{"formula": "Zn₂Pb₂Se₃Te", "sg": "P3m1, No. 156", "xc": "HSE", "calculated minimum direct band gap [eV]": 1.792}
{"formula": "BSe", "sg": "R-3m", "case": "at 1 GPa", "xc": "HSE06+D3", "calculated minimum direct band gap [eV]": 3.969, "direction-averaged hole mass m_h (harmonic mean) [m₀]": 0.513}